DFT results

parallel-plate capacitor of wurtzite-type AlN(0001) with both Pt(111) plates grounded, 16 cation planes thick, fcc Pt strained to fit the film, abrupt single-domain model / PBEsol with a finer k-mesh on r2SCAN+rVV10 geometries (remark: the same calculation in r2SCAN+rVV10 missed its lab check; an electrode reconstructed; includes any change in the interface's bonding) / change in the electron barrier on polarization switching (pointing away from the electrode minus toward it): -0.01 eV
shorted capacitor of wurtzite Al0.67Sc0.33N (0001) on Ti-ended TiN(111) and under Al(111), 8 cation planes thick, ordered alloy with zigzag chains of the rarer cation, rock-salt TiN and fcc Al strained to fit the film, abrupt single-domain model, at the bottom electrode / PBEsol with a finer k-mesh on r2SCAN+rVV10 geometries (remark: the same calculation in r2SCAN+rVV10 missed its lab check; the bottom electrode is strained by up to 5.6%; an electrode reconstructed; includes any change in the interface's bonding) / change in the electron barrier on polarization switching (pointing away from the electrode minus toward it): -1.10 eV
parallel-plate capacitor of wurtzite-type ZnO(0001) with both Ir(111) plates grounded, 8 cation planes thick, fcc Ir strained to fit the film, abrupt single-domain model / r2SCAN+rVV10 (remark: this method missed its lab check; carriers spilled into the film in r2SCAN+rVV10, so barriers and fields reflect a pinned band edge, not the interface; includes any change in the interface's bonding) / change in the electron barrier on polarization switching (pointing away from the electrode minus toward it): -0.93 eV / change in the electron barrier on polarization switching (pointing away from the electrode minus toward it, scaled to a thick film): -0.88 eV / effective screening length: -0.046 Å
ferroelectric Pca2_1 HfO2(001) film sandwiched between Pt(111) electrodes under short-circuit conditions, 8 cation planes thick, fcc Pt strained to fit the film, abrupt single-domain model, polarization counted from cubic fluorite / LDA on r2SCAN+rVV10 geometries (remark: the same calculation in r2SCAN+rVV10 missed its lab check; the electrode is strained by up to 6.2%; an electrode reconstructed; includes any change in the interface's bonding) / change in the electron barrier on polarization switching (pointing away from the electrode minus toward it): -0.22 eV
hexagonal wurtzite GaN(0001) slab between the N-terminated (111) surfaces of two TaN electrodes shorted together, 8 cation planes thick, rock-salt TaN strained to fit the film, abrupt single-domain model / PBEsol on r2SCAN+rVV10 geometries (remark: the same calculation in r2SCAN+rVV10 missed its lab check; an electrode reconstructed; includes any change in the interface's bonding) / change in the electron barrier on polarization switching (pointing away from the electrode minus toward it): 0.28 eV
a shorted capacitor of tetragonal (P4mm) BaTiO3 (001) between TiN(001) electrodes, 16 cation planes thick, ending in TiO2 below and BaO above, rock-salt TiN strained to fit the film, abrupt single-domain model, at the top electrode / r2SCAN+rVV10 (remark: this method missed its lab check; the electrode is strained by up to 6.1%; carriers spilled into the film in r2SCAN+rVV10, so barriers and fields reflect a pinned band edge, not the interface; rough, as the potential in the film isn't linear; includes any change in the interface's bonding) / change in the electron barrier on polarization switching (pointing away from the electrode minus toward it): -0.28 eV / change in the electron barrier on polarization switching (pointing away from the electrode minus toward it, scaled to a thick film): -0.31 eV / effective screening length: -0.040 Å
hexagonal wurtzite Al0.75Sc0.25N(0001) slab between the C-terminated (111) surfaces of two TaC electrodes shorted together, 8 cation planes thick, ordered alloy with zigzag chains of the rarer cation, rock-salt TaC strained to fit the film, abrupt single-domain model / RPBE on r2SCAN+rVV10 geometries (remark: the same calculation in r2SCAN+rVV10 missed its lab check; includes any change in the interface's bonding) / change in the electron barrier on polarization switching (pointing away from the electrode minus toward it): -0.70 eV
Pca2_1 HfO2(111) ferroelectric capacitor with Al(111) electrodes under short-circuit boundary conditions, 6 cation planes thick, fcc Al strained to fit the film, abrupt single-domain model, polarization counted from cubic fluorite / LDA on r2SCAN+rVV10 geometries (remark: the same calculation in r2SCAN+rVV10 missed its lab check; includes any change in the interface's bonding) / change in the electron barrier on polarization switching (pointing away from the electrode minus toward it): -0.17 eV